{"formula": "ilmenite-type calcium stannate", "case": "carriers: electrons", "xc": "PBEsol, with the gap widened to HSE06's", "electronic permittivity with the gap widened to HSE06's": 3.5, "static permittivity with the gap widened to HSE06's": 10.9}
{"formula": "sphalerite-type cadmium telluride", "xc": "PBEsol, with the gap widened to HSE06's", "electronic permittivity with the gap widened to HSE06's": 7.3, "static permittivity with the gap widened to HSE06's": 10.4}
{"formula": "TlScSe₂", "sg": "R3̄m, rhombohedral", "case": "carriers: electrons", "xc": "PBEsol, with the gap widened to HSE06's", "electronic permittivity with the gap widened to HSE06's": 9.2, "static permittivity with the gap widened to HSE06's": 29.6}
{"formula": "WSeS", "sg": "P-6m2", "case": "carriers: holes", "xc": "PBEsol, with the gap widened to HSE06's", "electronic permittivity with the gap widened to HSE06's": 11.7, "static permittivity with the gap widened to HSE06's": 11.8}
{"formula": "rhombohedral boron monosulfide", "case": "carriers: electrons", "xc": "PBEsol, with the gap widened to HSE06's", "electronic permittivity with the gap widened to HSE06's": 5.8, "static permittivity with the gap widened to HSE06's": 6.1}
{"formula": "tetraarsenic pentasulfide (As₄S₅)", "sg": "P2₁/m, monoclinic", "xc": "PBEsol, with the gap widened to HSE06's", "electronic permittivity with the gap widened to HSE06's": 5.7, "static permittivity with the gap widened to HSE06's": 7.1}
{"formula": "3C-SiC", "sg": "F-43m", "case": "carriers: holes", "xc": "PBEsol, with the gap widened to HSE06's", "electronic permittivity with the gap widened to HSE06's": 6.3, "static permittivity with the gap widened to HSE06's": 9.7}
{"formula": "ordered W₀.₅Mo₀.₅SeS", "sg": "P6̄m2, hexagonal", "case": "carriers: holes", "xc": "PBEsol, with the gap widened to HSE06's", "electronic permittivity with the gap widened to HSE06's": 12.2, "static permittivity with the gap widened to HSE06's": 12.4}
{"formula": "NaSbTe₂", "sg": "R3̄m, rhombohedral", "case": "carriers: electrons", "xc": "PBEsol, with the gap widened to HSE06's", "electronic permittivity with the gap widened to HSE06's": 14.7, "static permittivity with the gap widened to HSE06's": 54.5}
{"formula": "CdZn3Te4", "sg": "P-43m", "case": "carriers: electrons", "xc": "PBEsol, with the gap widened to HSE06's", "electronic permittivity with the gap widened to HSE06's": 7.3, "static permittivity with the gap widened to HSE06's": 10.2}
{"formula": "delafossite AgAlO2", "sg": "R-3m", "case": "carriers: electrons", "xc": "PBEsol, with the gap widened to HSE06's", "electronic permittivity with the gap widened to HSE06's": 5.1, "static permittivity with the gap widened to HSE06's": 9.7}
{"formula": "Al₂SiO₅", "sg": "Cmcm, orthorhombic", "case": "carriers: holes", "xc": "PBEsol, with the gap widened to HSE06's", "electronic permittivity with the gap widened to HSE06's": 2.8, "static permittivity with the gap widened to HSE06's": 10.8}
{"formula": "NaHoS₂", "sg": "R3̄m, rhombohedral", "case": "carriers: electrons", "xc": "PBEsol, with the gap widened to HSE06's", "remark": "4f levels left out", "electronic permittivity with the gap widened to HSE06's": 4.8, "static permittivity with the gap widened to HSE06's": 14.2}
{"formula": "neodymium(III) oxide (Nd₂O₃)", "sg": "P3̄m1, trigonal", "case": "carriers: electrons", "xc": "PBEsol, with the gap widened to HSE06's", "remark": "4f levels left out", "electronic permittivity with the gap widened to HSE06's": 4.2, "static permittivity with the gap widened to HSE06's": 25.1}
{"formula": "Ba₂CuBi", "sg": "Fm3̄m, cubic", "case": "carriers: electrons", "xc": "PBEsol, with the gap widened to HSE06's", "electronic permittivity with the gap widened to HSE06's": 26.8, "static permittivity with the gap widened to HSE06's": 45.6}
{"formula": "tungsten diselenide (WSe₂)", "sg": "P6₃/mmc, hexagonal", "xc": "PBEsol, with the gap widened to HSE06's", "electronic permittivity with the gap widened to HSE06's": 12.1, "static permittivity with the gap widened to HSE06's": 12.4}